Calculated properties

With r2SCAN0, we obtain for beta-tin(II) sulfide (Cmcm) (biaxially strained by +2% in the (010) plane) a computed band gap of 1.95 eV. In experiments on unstrained SnS (Pnma), the band gap is 1.06 eV (single crystal, 300 K, indirect, XPS and IPES).
With GAM, we obtain for B1 Co2 Pd1 (Cmcm) a density of states within about 0.2 eV of the Fermi level of 0.858 states/eV per atom, a spin polarisation near the Fermi level of -57.73 % and a largest spin moment on one atom of 1.510 μB.
With r2SCAN-L, we obtain for Ir2 Mn1 Ta1 (Pmmm) (biaxially strained by +1.5% in the (001) plane) (remark: not the ground state) a magnetic moment of 0.01 μB per atom.
With MACE-MPA-0 (machine-learned potential), we obtain for Co3 Pt2 Rh3 (Pmm2) a bulk modulus of 232 GPa.
Calculations on As1 Ba1 Pd2 Sb1 (I4/mmm) ([001]–[110] shear strain: +2.25%) with r2SCAN yield a computed band gap of 0.00 eV.
With MS2, we obtain for H2 O1 Se1 (Pca2_1) (P = 4.5 GPa) a computed smallest direct gap of 2.447 eV.
With LDA, we obtain for I4 Na2 Sn1 (Cmmm) (remark: doubtful) a hole mass (harmonic mean over directions) of 0.755 m_e.
Calculations on Ca1 O7 Ti2 Zr1 (C2) with revTPSS yield an electron effective mass of 2.85 electron masses.
With TM, we obtain for O1 S1 Y2 Zr6 (Fm-3m) (fixed Sc2Zr6SO cell) a density of states within about 0.2 eV of the Fermi level of 0.653 states/eV per atom.
Calculations on Cu2 S1 Se3 Zn1 Zr1 (P1) with PET-MAD-S 1.6 (machine-learned potential) yield a formation energy of -0.82 eV per atom.
Calculations on Pd3 Pt2 Si4 (P3m1) (fixed Pt2Ni3Si4 cell) with r2SCAN yield a density of states within about 0.2 eV of the Fermi level of 0.361 states/eV per atom.
With MACE-MPA-0 (machine-learned potential), we obtain for Ba3CaSn2O9 (P-3m1) (remark: without LO-TO splitting) a highest zone-center phonon of 624 cm⁻¹.
With r2SCAN, we obtain for a sheet of GeSb2Te4 (-1% uniaxial strain along a shortest lattice vector) a hole mass (harmonic mean over directions) of 0.215 m_e.
With LDA, we obtain for Li3 Na1 S2 Se2 Zr1 (Cmm2) a computed smallest direct gap of 3.062 eV.
Calculations on ordered GaAs0.4Sb0.6 (R3m) (biaxially strained by +0.75% in the (0001) plane) with vdW-DF yield a volume of 30.0 Å³ per atom.
Calculations on Al1 B2 Ga2 P5 (R3m) (R3m ordering, 29% unlike pairs) with PET-OMAD-S (machine-learned potential) yield a formation energy of -0.21 eV per atom.
Calculations on Mn8Cr (I4/mmm) (on the lattice of V8Cr) with PBEsol (remark: doubtful) yield a density of states within about 0.2 eV of the Fermi level of 1.645 states/eV per atom, a spin polarisation near the Fermi level of -9.61 % and a largest spin moment on one atom of 2.580 μB.
With AM05, we obtain for Ge1 W3 (Pm-3n) a density of states within about 0.2 eV of the Fermi level of 0.476 states/eV per atom.
Calculations on Ba1 Cl2 Hg1 O2 Pb1 (Cm) (fixed BaPbHgO2Br2 cell) with vdW-DF-C09 yield a computed smallest direct gap of 2.852 eV.
With PBE0@PBE, we obtain for ordered AlSe0.5S0.5 (P-6m2) a computed smallest direct gap of 3.784 eV.
Calculations on Ti2CoNiGe2 (Pmc21) (on the lattice of Ti2CoIrGe2) with mBEEF yield a density of states within about 0.4 eV of the Fermi level of 0.719 states/eV per atom.
Calculations on Cd2Zn4S2TeSe3 (Cm) (-1% uniaxial strain along [001]) with Stillinger-Weber (force field) yield a volume of 24.3 Å³ per atom.
Calculations on Co4 Ga1 Ni3 (P4/mmm) with r2SCAN yield a density of states within about 0.2 eV of the Fermi level of 0.816 states/eV per atom, a spin polarisation near the Fermi level of -69.54 % and a largest spin moment on one atom of 1.867 μB.
Calculations on ruthenium(VIII) oxide (RuO4) (C2/c) with TASK yield a median energy of the optical transitions of 4.815 eV.